Computed values

Dy3Pd2Ga9 (Immm, orthorhombic) was studied in r2SCAN meta-GGA, where its plasma frequency equals 2.79 eV, its rms Fermi velocity equals 5.59 ×10⁵ m/s, its resistivity times mean free path equals 38.9 ×10⁻¹⁶ Ω m², its lowest plasma frequency equals 2.54 eV, its highest plasma frequency equals 3.09 eV and its resistivity times mean free path along best axis equals 32.2 ×10⁻¹⁶ Ω m².

ZrSn2Cl8 (C2/m, monoclinic) was studied in r2SCAN+rVV10, where its mean Bader charge (Zr) equals 2.44 e, its mean Bader charge (Sn) equals 1.40 e and its mean Bader charge (Cl) equals -0.65 e.

suolunite (Ca2Si2O5(OH)2·H2O) was studied in r2SCAN meta-GGA, where its elastic constant (C44) equals 46.0 GPa, its elastic constant (C55) equals 47.8 GPa and its elastic constant (C66) equals 47.4 GPa.

C16H15BrN2S2 (P-1, triclinic) was studied in r2SCAN+rVV10, where its nearest neighbours (C–H) equals 1.08 Å, its nearest neighbours (C–N) equals 1.31 Å, its nearest neighbours (C–C) equals 1.35 Å, its nearest neighbours (C–S) equals 1.72 Å and its nearest neighbours (C–Br) equals 1.87 Å.